First-principles data

| compound | symmetry | case | theory | remark | substitution energy [eV] |
|---|---|---|---|---|---|
| TiSnPt2S8 | P2/m | Nb atom occupying a Pt lattice site (site 1 of 2), substitution level 1/4 | LDA | doubtful: it includes the strain energy of another functional's geometry | -0.92 |
| Sr2Zn4InAl3 | C222 | Li atom occupying a Zn lattice site (site 2 of 3), substitution level 1/12 | r²SCAN | doubtful | 0.45 |
| α-WP2 | - | Sn atom occupying a W lattice site, substitution level 1/12 | PET-MAD-S 1.6 (machine-learned potential) | - | 3.31 |
| tetragonal BaO2 | I4/mmm | Si substituting for O, 1 in 16 | GGA-PBEsol | - | 4.16 |
| KNa2BO3 | Pmmn | Ag atom occupying a Na lattice site, substitution level 1/8 | r²SCAN | - | 2.92 |
| Pd2AuSnSb | P3m1 | Pb substituting for Sn, 1 in 6 | HSE | - | 0.53 |
| hexagonal GeSb4Te7 | P-3m1 | Ti substituting for Ge, 1 in 4 | rVV10 | doubtful | -0.29 |
| PtSSe | R-3m | vanadium atom occupying a Pt lattice site, substitution level 1/8 | r2SCAN+D3(BJ) | - | -0.87 |
| FrK2As | Fm-3m | Si atom occupying an As lattice site, substitution level 1/8 | r²SCAN | - | 2.88 |
| tetragonal PbTiO3 | P4mm | P atom occupying a Pb lattice site, substitution level 1/8 | HSE | doubtful: it includes the strain energy of another functional's geometry | 1.59 |
| SrMg2Ag9 | C2/m | Cd atom occupying an Ag lattice site (site 1 of 3), substitution level 1/27 | r²SCAN | - | -0.10 |
| AsSe2 | C2/m | Bi atom occupying a Se lattice site (next to 1 Se), substitution level 1/24 | r2SCAN-L | doubtful: it includes the strain energy of another functional's geometry | 0.40 |
| AgCuZnSiTe4 | I-4 | B atom occupying a Si lattice site, substitution level 1/4 | GGA-PBEsol | - | 1.11 |
| Au5Sb3 | Pmm2 | Pb substituting for Sb (site 1 of 3), 1 in 12 | PET-MAD-S 1.6 (machine-learned potential) | - | 0.04 |
| zinc-blende ZnS | F-43m | Mo atom occupying a Zn lattice site, substitution level 1/16 | GGA-PBEsol | - | 3.61 |
| GaAl2BAs4 | Pmm2 | Ge atom occupying a Ga lattice site, substitution level 1/4 | r²SCAN | - | 1.60 |
| FeNbO4 | C2/m | S atom occupying an O lattice site (site 2 of 4), substitution level 1/24 | r²SCAN | not the ground state; doubtful: two programs disagree under PBEsol | 3.50 |
| AlBAs2 | P-4m2 | P atom occupying an As lattice site (next to 2 Al and 2 B), substitution level 1/16 | r²SCAN | - | -0.35 |
| Ag2Cu3Al8 | Cmmm | Zn atom occupying an Ag lattice site, substitution level 1/4 | MACE-MPA-0 (machine-learned potential) | - | 0.12 |
| GaAl3N2As2 | Pm | Sn substituting for Al (site 1 of 3), 1 in 12 | WC | doubtful: it includes the strain energy of another functional's geometry | 1.94 |
| Ta2Ru | P-3m1 | Pt substituting for Ru, 1 in 12 | PET-OMat-S (machine-learned potential) | - | 0.14 |
| In3Al3P5Sb | Pm | Ru atom occupying an In lattice site (next to 4 P), substitution level 1/6 | HSE | doubtful: it includes the strain energy of another functional's geometry | 1.70 |
| FeAsO4 | P-1 | Co substituting for Fe, 1 in 10 | r2SCAN+rVV10 | - | 1.50 |
| In3GaAs3Sb | R3m | Ge atom occupying a Ga lattice site, substitution level 1/4 | r²SCAN | doubtful | 1.17 |